Calculations on ZnCd3STe3 (#156) with PET-OMat-S+D3(BJ) (machine-learned potential) yield a stiffness matrix element C44 of 10.83 GPa, a VRH Poisson's ratio of 0.360, a polycrystalline P-wave velocity of 3.376 km s⁻¹, a speed of sound (shear waves, polycrystal) of 1.581 km s⁻¹ and a Debye temperature from elastic constants of 169.5 K.